Calculated properties

[DFT (LDA)] 1T-tin(IV) selenide, 2D sheet, 4L: electron affinity = 5.62 eV [experimental value: SnSe2 (P-3m1): electron affinity 5.18 eV (n-type)]
[PET-OMAD-S (machine-learned potential)] (10-10) alpha-sodium disulfide surface, 11.0 Å thin film: surface energy = 0.47 J/m²
[DFT (LDA)] (11-20) antimony arsenide surface (R3m), 14.2 Å thin film: electron affinity = 4.63 eV
[DFT (PBEsol)] (101) copper(II) oxide surface (P42/mmc), 5.0 Å thin film: work function = 5.59 eV [experimental value: CuO (C2/c): work function 5.34 eV (photoelectric threshold of semiconductor, surface possibly not fully clean)]
[PET-OMat-S (machine-learned potential)] (11-20) vanadium mononitride surface (P63mc), 5.9 Å thin film: surface energy = 1.32 J/m²
[r2SCAN+rVV10] (11-20) Sc2CS surface (P3m1), 5.6 Å thin film: electron affinity = 2.34 eV
[DFT (PBE)] W3Ge2Si4 (C2/m), (100) surface, 8.0 Å film: calculated band gap = 0.00 eV
[PET-OMat-S+D3(BJ) (machine-learned potential)] Cs2Rb2WSeO6 (P3): bulk modulus = 20 GPa
[DFT (r2SCAN)] niobium disilicide (P3212), neutral Si on the Nb site, supercell of 27 atoms: mean outward shift of the defect site's first shell of neighbours = 0.014 Å, largest shift of a host atom = 0.313 Å
[HSEsol] WMoO4 (Cm), sheet, 2 layers: calculated band gap = 1.57 eV
[DFT (PBEsol)] Zr2Si (I4/mcm), Zn substituting for Si, 1 in 8: substitution energy = 2.09 eV
[DFT (PBE)] CuAl7 (Cmmm): density of states within about 0.4 eV of the Fermi level = 0.374 states/eV per atom
[PET-MAD-S 1.6 (machine-learned potential)] Sn2Ge2S4Te3Se, 2D sheet: energy of formation = -0.18 eV per atom
[DFT (PBE)] CuAl2SiN4 (P-6m2), Ni substituting for Cu, 1 in 4 (remark: doubtful): density of states within about 0.4 eV of the Fermi level = 0.203 states/eV per atom
[rev-vdW-DF2] SnPbO2 (P4/nmm), sheet, 1 layer (remark: doubtful): electron affinity = 2.11 eV
[TPSS] ordered In0.5Ga0.5Se, neutral Ga vacancy in a sheet, relative to the pure elements, supercell of 32 atoms (remark: doubtful: it includes the strain energy of another functional's geometry): defect formation energy = 2.19 eV